YbNiC2 (Amm2), neutral C vacancy, 32-atom cell by GAM (remark: 4f moments left out) → electronic DOS in a window of about ±0.4 eV centered on the Fermi energy 0.199 states/eV per atom, total spin moment per cell 0.000 μB, largest single-site spin moment (m$_{max}$) 0.000 μB
Ru2CoCu2Al5 (P4mm), Ni substituting for Co, 1 in 4 by r2SCAN+rVV10 (remark: doubtful) → electronic DOS in a window of about ±0.4 eV centered on the Fermi energy 0.350 states/eV per atom, total spin moment per cell 1.618 μB
Ca$_{2}$Pd$_{3}$AgSb$_{4}$ (P$\bar{4}$m2), neutral calcium on the palladium site (Ca$_{Pd}$) (5-fold site), 30-atom cell by r2SCAN+SOC → electronic DOS in a window of about ±0.4 eV centered on the Fermi energy 0.392 states/eV per atom
L12 AuCu$_{3}$ (Pm$\bar{3}$m), hafnium at the gold position (Hf$_{Au}$), 1 in 8 by GGA-PBEsol → electronic DOS in a window of about ±0.4 eV centered on the Fermi energy 0.339 states/eV per atom
Sn4GeSi7 (Cm) by r²SCAN → electronic DOS in a window of about ±0.4 eV centered on the Fermi energy 0.059 states/eV per atom
ordered VNi$_{4}$Al$_{0.5}$Ga$_{0.5}$ (P$\bar{1}$) by r²SCAN → electronic DOS in a window of about ±0.4 eV centered on the Fermi energy 0.803 states/eV per atom, polycrystalline shear modulus in the Voigt-Reuss-Hill approximation 79.35 GPa, isotropic Young's modulus in the Voigt–Reuss–Hill (VRH) scheme 211.5 GPa, VNi$_{4}$Al–VNi$_{4}$Ga mixing energy (C2/m endmembers as reference) -2.237 meV per atom, isotropic Poisson ratio (VRH) 0.333, v$_{L}$ (polycrystal) 6.200 km/s
Ba$_{4}$RhO (P2/m), neutral rhodium interstitial (Rh$_{i}$), 24-atom cell by HSE → electronic DOS in a window of about ±0.4 eV centered on the Fermi energy 0.489 states/eV per atom
BaRh2Ge2 (I4/mmm), As substituting for Ge, 25% As by DFT-LDA → electronic DOS in a window of about ±0.4 eV centered on the Fermi energy 0.447 states/eV per atom
Ca2RhAl3 (R-3m), neutral Al vacancy, 24-atom cell by r2SCAN+SOC → electronic DOS in a window of about ±0.4 eV centered on the Fermi energy 0.500 states/eV per atom
Mg$_{3}$PdGa (Pmmn) by optB88-vdW → electronic DOS in a window of about ±0.4 eV centered on the Fermi energy 0.361 states/eV per atom
Hf$_{5}$CuPb$_{3}$ (P6$_{3}$/mcm) by r2SCAN+SOC → electronic DOS in a window of about ±0.4 eV centered on the Fermi energy 0.688 states/eV per atom
Pt2PdGe (Fmmm), neutral Pd vacancy, 32-atom cell by r2SCAN+SOC → electronic DOS in a window of about ±0.4 eV centered on the Fermi energy 0.371 states/eV per atom